alpha-cristobalite SiO₂ (101) surface carrying 4.9 × 10¹⁴ single silanols/cm², band of the symmetric Si-C stretch of CH3 bonded to Si (mixed with the symmetric Si-O stretch of O bonded to two Si; one mode per cell) at the reacting site before the step O-SiMe3* + HfCl4 → O-HfCl3* + SiMe3Cl (earlier: SiMe3(NMe2) binds at O-H and loses NMe2 as HNMe2), A_cell = 1.6 nm²
functional: PBEsol
remark: not checked against measurements; less sure, as it couples to atoms that were held; rough, from few k-points
infrared intensity per cell, sum of the two in-plane polarizations: 1.7 km/mol